{"formula": "NbAsO₄", "sg": "P-1", "xc": "r2SCAN shifted to the HSE06 gap", "refractive index n (λ → ∞)": 2.17, "ε∞": 4.72, "index of refraction at 589 nm": 2.26, "birefringence in the long-wavelength limit": 0.136, "double refraction for 589 nm light": 0.171, "Abbe value": 18}
{"formula": "RbGaPo₂", "sg": "I4/mcm", "xc": "r2SCAN+rVV10 shifted to the HSE06 gap", "refractive index n (λ → ∞)": 2.86, "ε∞": 8.21, "index of refraction at 589 nm": 3.70, "birefringence in the long-wavelength limit": 0.349, "double refraction for 589 nm light": 0.369, "energy at which direct absorption first reaches 1 per micrometre [eV]": 1.98}
{"formula": "double perovskite LiPr₂RuO₆", "xc": "r2SCAN shifted to the HSE06 gap", "refractive index n (λ → ∞)": 2.30, "ε∞": 5.27, "index of refraction at 589 nm": 2.43, "birefringence in the long-wavelength limit": 0.058, "double refraction for 589 nm light": 0.089, "energy at which direct absorption first reaches 1 per micrometre [eV]": 2.83}
{"formula": "La₃YbCu₂O₈", "sg": "P4mm", "xc": "r2SCAN shifted to the HSE06 gap", "refractive index n (λ → ∞)": 2.27, "ε∞": 5.17, "index of refraction at 589 nm": 2.45, "birefringence in the long-wavelength limit": 0.404, "double refraction for 589 nm light": 0.587, "energy at which direct absorption first reaches 1 per micrometre [eV]": 3.04}
{"formula": "C₇H₇ClO₂S", "sg": "P2₁/c", "xc": "r2SCAN+rVV10 shifted to the HSE06 gap", "refractive index n (λ → ∞)": 1.75, "ε∞": 3.08, "index of refraction at 589 nm": 1.79, "birefringence in the long-wavelength limit": 0.238, "double refraction for 589 nm light": 0.266, "Abbe value": 29}
{"formula": "K2UO2I4", "sg": "C2/m", "xc": "r2SCAN+rVV10 shifted to the HSE06 gap", "refractive index n (λ → ∞)": 1.93, "ε∞": 3.72, "index of refraction at 589 nm": 2.05, "birefringence in the long-wavelength limit": 0.185, "double refraction for 589 nm light": 0.315, "energy at which direct absorption first reaches 1 per micrometre [eV]": 2.60}
{"formula": "Na₂ZrGeS₅", "sg": "Cmc2₁", "xc": "r2SCAN shifted to the HSE06 gap", "refractive index n (λ → ∞)": 2.34, "ε∞": 5.49, "index of refraction at 589 nm": 2.52, "birefringence in the long-wavelength limit": 0.093, "double refraction for 589 nm light": 0.141, "energy at which direct absorption first reaches 1 per micrometre [eV]": 2.02}
{"formula": "MnCmGe₂O₇", "sg": "Cmme", "xc": "r2SCAN+U shifted to the HSE06 gap", "refractive index n (λ → ∞)": 1.97, "ε∞": 3.89, "index of refraction at 589 nm": 2.02, "birefringence in the long-wavelength limit": 0.101, "double refraction for 589 nm light": 0.109, "Abbe value": 28}
{"formula": "Sm₄Ge₃S₁₂", "sg": "R3c", "xc": "r2SCAN shifted to the HSE06 gap", "refractive index n (λ → ∞)": 2.55, "ε∞": 6.52, "index of refraction at 589 nm": 2.71, "birefringence in the long-wavelength limit": 0.011, "double refraction for 589 nm light": 0.011, "Abbe value": 13}
{"formula": "La₂MgO₄", "sg": "I4/mmm", "xc": "r2SCAN shifted to the HSE06 gap", "refractive index n (λ → ∞)": 2.05, "ε∞": 4.19, "index of refraction at 589 nm": 2.09, "birefringence in the long-wavelength limit": 0.098, "double refraction for 589 nm light": 0.103, "Abbe value": 37}
{"formula": "rhombohedral double perovskite Sr₂CrOsO₆", "xc": "r2SCAN+U shifted to the HSE06 gap", "refractive index n (λ → ∞)": 2.34, "ε∞": 5.49, "index of refraction at 589 nm": 2.48, "birefringence in the long-wavelength limit": 0.012, "double refraction for 589 nm light": 0.013, "energy at which direct absorption first reaches 1 per micrometre [eV]": 3.18}
{"formula": "Sr2GdCu2NbO8", "sg": "I4/mcm", "xc": "r2SCAN shifted to the HSE06 gap", "refractive index n (λ → ∞)": 2.25, "ε∞": 5.07, "index of refraction at 589 nm": 2.39, "birefringence in the long-wavelength limit": 0.263, "double refraction for 589 nm light": 0.373, "Abbe value": 10}
{"formula": "sinnerite (Cu₆As₄S₉)", "xc": "r2SCAN shifted to the HSE06 gap", "refractive index n (λ → ∞)": 3.32, "ε∞": 11.0, "index of refraction at 589 nm": 3.96, "birefringence in the long-wavelength limit": 0.090, "double refraction for 589 nm light": 0.254, "energy at which direct absorption first reaches 1 per micrometre [eV]": 1.40}
{"formula": "BaZnWF7", "sg": "P21/c", "xc": "r2SCAN+U shifted to the HSE06 gap", "refractive index n (λ → ∞)": 1.61, "ε∞": 2.61, "index of refraction at 589 nm": 1.63, "birefringence in the long-wavelength limit": 0.007, "double refraction for 589 nm light": 0.007, "Abbe value": 61}
{"formula": "CsYSnTe3", "sg": "P21/m", "xc": "r2SCAN+rVV10 shifted to the HSE06 gap", "refractive index n (λ → ∞)": 2.82, "ε∞": 7.98, "index of refraction at 589 nm": 2.98, "birefringence in the long-wavelength limit": 0.533, "double refraction for 589 nm light": 0.512, "energy at which direct absorption first reaches 1 per micrometre [eV]": 1.48}
{"formula": "Sr4BiSbO", "sg": "I4mm", "xc": "r2SCAN shifted to the HSE06 gap + spin-orbit coupling", "refractive index n (λ → ∞)": 2.79, "ε∞": 7.77, "index of refraction at 589 nm": 3.32, "birefringence in the long-wavelength limit": 0.089, "double refraction for 589 nm light": 0.120, "energy at which direct absorption first reaches 1 per micrometre [eV]": 1.33}